{"compound": "trigonal Sn2GeTe3", "space_group": "P-3m1", "system": "(11-20) in-plane biaxial strain of +2%, no out-of-plane cell relaxation", "method": "DFT (PBEsol)", "average nearest-neighbor distance ⟨d_NN⟩ [Å]": 3.087, "shortest Ge–neighbor distance in the first coordination shell [Å]": 3.012, "first-shell Ge bond distance (max.) [Å]": 3.042}
{"compound": "NaLiAu2Ge2", "space_group": "Imm2", "system": "+1.6% biaxial strain in the (100) plane", "method": "r2SCAN meta-GGA", "average DOS within approximately ±0.2 eV of the Fermi level [states/eV per atom]": 0.254, "energy relative to the unstrained structure [meV/atom]": 1.673, "mean in-plane normal stress in the tension-positive convention [GPa]": 0.947}
{"compound": "VSnS4", "space_group": "P2/m", "system": "+0.8% uniaxial strain along [001]", "method": "r2SCAN meta-GGA", "net magnetization [Bohr magnetons per atom]": 0.16}
{"compound": "monoclinic ZrGeSiO6", "space_group": "P2", "method": "DFT (PBE)", "electron effective mass m* [m_e]": 0.79}
{"compound": "Cu2WBr6", "system": "two-dimensional crystal", "method": "DFT-LDA", "work function φ [eV]": 5.15}
{"compound": "tetragonal W2Mo8Ru4Co", "space_group": "P42/mnm", "method": "DFT (PBE)", "highest spin moment of any atom [μ_B]": 0.000}
{"compound": "orthorhombic lithium magnesium nitride", "method": "DFT (PBEsol)", "first-shell Mg bond distance (max.) [Å]": 2.157}
{"compound": "BaCd2P2", "space_group": "P-3m1", "system": "at 6 GPa", "method": "PBE+D3(BJ)", "electron effective mass m* [m_e]": 0.34}